DFT results

Task: estimate the GFN1-xTB (tight binding) result for Al2 As1 P1 (Pmm2, #25).
Answer: relative energy vs. the P-4m2 ordering with 22% heteroatomic pairs -6.117 meV atom⁻¹